formula  system  theory  remark  result
BCl3 on the clean bixbyite In2O3(111) surface  coverage 0.56 per nm², reacted: split into BCl2 (on O) and Cl (on In), 1 B-Cl bond opened  HSE06-D3//r²SCAN+rVV10  not checked against measurements; other products may be lower  reactive adsorption energy from the gas (negative if exothermic) -3.47 eV
an O vacancy near the interface of Al2O3 on 4H-SiC(0001)  3.1 Å into the amorphous Al2O3 from interface 2, the C face, (000-1), of 4H-SiC against Al2O3, at a site bonded to 3 Al, Fermi level at the VBM of 4H-SiC, against O2 molecules  HISS  one site in one model; not checked against measurements  formation energy (charge +1) 3.98 eV